compound; system; method; remark; min. d(Cl–Hf), adsorbate Cl to surface Hf [angstrom]; min. d(Si–O), adsorbate Si to surface O [angstrom]; largest Δr(Si–Cl) upon adsorption [angstrom]
SiCl2/hydroxylated m-HfO2(-111), OH density 2.3 nm⁻² terminal and 2.3 nm⁻² bridging; molecular adsorbate, areal density 0.76 nm⁻²; r²SCAN+rVV10; at best metastable, as a reacted form is lower in r2SCAN+rVV10; 2.69; 1.79; 0.324